{"formula": "zinc-blende aluminum arsenide", "sg": "F-43m, #216", "case": "Si_Al-V_As pair, ground-state configuration in each charge state", "xc": "HSE06", "remark": "the pair may not be bound; it may have changed its form; not checked against measurements", "formation energy shift for q = +2 at EF = EV under -2% in-plane biaxial strain on (001), energetically preferred orientation [meV]": 78}